Computed values

When a sheet of SrBiS2F (P4/nmm) (1 layer) is calculated with vdW-DF, the EA is 4.33 eV.
We ran DFT (LDA) on an atomically thin sheet of ordered InTe0.75S0.25 (remark: doubtful) and found that its EA is 3.82 eV.
When an atomically thin sheet of ordered Cd0.5Zn0.5Cl2 (C2/m, No. 12) (1-layer-thick film) is calculated with HSE06@PBE, the EA is 3.36 eV.
When the (10-10) surface of Zn2SSe (P63mc) (13.4 Å film) is calculated with PBE0@PBE, the EA is 3.22 eV.
When the (110) face of ordered MgS0.5Se0.5 (P4/mmm, No. 123) (10.6 Å thick film) is calculated with DFT-r2SCAN, the EA is 2.67 eV.
When the (0001) face of lithium bismuthide (Li3Bi) (P63/mmc, No. 194) (4.2 Å thick film) is calculated with DFT-PBE, the EA is 2.00 eV.
When an atomically thin sheet of aluminum nitride (AlN) is calculated with PBE+D3, the EA is 2.30 eV.
When a sheet of γ-GaSe (R3m) (3 layers) is calculated with PBE+D3, the EA is 3.94 eV. Experiment gives GaSe (phase not stated) an electron affinity of 3.35 eV.
We ran DFT-PBEsol on the (0001) face of ilmenite cadmium metastannate (R-3, No. 148) (5.0 Å thick film) and found that its EA is 4.16 eV.
When the (110) face of rock-salt silver chloride (Fm-3m, No. 225) (15.4 Å thick film) is calculated with DFT-PBE, the EA is 4.55 eV. In the lab, AgCl (Fm-3m) shows an electron affinity of 3 eV.
We ran HSE06@PBE on an atomically thin sheet of BiGa2SbTe6 (Pm, No. 6) (1-layer-thick film) (remark: doubtful) and found that its EA is 4.38 eV.
We ran DFT (LDA) on a (101) film of GeO2 (about 7 Å thick, with S for the outermost O) and found that its EA is 5.32 eV.
When the (11-20) face of AlGaInN3 (P3m1, No. 156) (6.6 Å thick film) is calculated with HSE06@PBE, the EA is 4.18 eV.
When the (010) face of ordered Sn0.5Ge0.5O2 (P21/c, No. 14) (4.7 Å thick film) is calculated with DFT-PBE, the EA is 6.18 eV.
We ran r2SCAN+rVV10 on the (100) surface of BeCdSn2P4 (I-4) (14.2 Å film) and found that its EA is 4.73 eV.
When the (11-20) face of C2SiTi (P3m1, No. 156) (8.0 Å thick film) is calculated with DFT-PBE, the EA is 3.62 eV.
We ran HSE06@PBE on a sheet of Hf4ZrSe10 (C2/m) (1 layer) and found that its EA is 4.59 eV.
When the (001) face of BiO2Rb (C2/c, No. 15) (7.6 Å thick film) is calculated with r2SCAN+D3(BJ), the EA is 2.22 eV.
When a sheet of 10H-PbI2 (P3m1) (1 layer) is calculated with r2SCAN+D3(BJ), the EA is 3.68 eV.
When neutral Se on the S site (site 1 of 3) in a sheet of ordered SnS1.5Se0.5 (36-atom simulation cell) is calculated with revPBE, the EA is 5.08 eV.
We ran DFT-PBEsol on the (010) face of ordered Sc0.8Al0.2N (Immm, No. 71) (4.4 Å thick film) and found that its EA is 2.86 eV.
When the (11-20) face of ordered GeS0.5Te0.5 (R3m, No. 160) (4.0 Å thick film) is calculated with DFT (LDA), the EA is 4.10 eV.
We ran HSE06@PBE on the (11-20) surface of Cs2FI (R-3m) (7.2 Å film) and found that its EA is 1.47 eV.
When the (10-10) face of silver bifluoride (AgHF2) (R-3m, No. 166) (8.9 Å thick film) is calculated with DFT-r2SCAN, the EA is 5.45 eV.
We ran DFT-PBE on an atomically thin sheet of PtS4Se2Sn2 and found that its EA is 4.80 eV.
We ran PW91 on the (11-20) face of ordered Cd0.5Hg0.5Se (P3m1, No. 156) (8.7 Å thick film) and found that its EA is 4.21 eV.
When an atomically thin sheet of ordered GeSe0.5Te0.5 (P21/m, No. 11) (1-layer-thick film) is calculated with rev-vdW-DF2, the EA is 3.86 eV.
When an atomically thin sheet of ordered In0.5Ga0.5Se (R3m, No. 160) (2 layers thick) is calculated with rVV10 (remark: doubtful), the EA is 4.83 eV.
When the (001) face of monoclinic hafnia (P21/c, No. 14) (5.2 Å thick film) is calculated with DFT (LDA), the EA is 3.32 eV. As measured, HfO2 (phase not stated) has an electron affinity of 2.5 eV.
We ran DFT-PBEsol on the (001) face of ordered Ge0.5Si0.5O2 (P21, No. 4) (7.0 Å thick film) and found that its EA is 5.28 eV.
When the (100) face of ordered Mg0.8Zn0.2S (C2/m, No. 12) (15.9 Å thick film) is calculated with DFT-PBE, the EA is 3.71 eV.
When an atomically thin sheet of germanium carbide (GeC) (P63/mmc, No. 194) (2 layers thick) is calculated with DFT (LDA), the EA is 3.86 eV.